Calculated properties

Calculations on the (100) surface of RuIrO4 (space group P-421m) (8.9 Å film) with r²SCAN yield a workfunction of 5.97 eV. Calculations on W2SSe2Te (space group Cm) with LDA (remark: doubtful: it includes the strain energy of another functional's geometry) yield a formation energy of -0.56 eV atom⁻¹.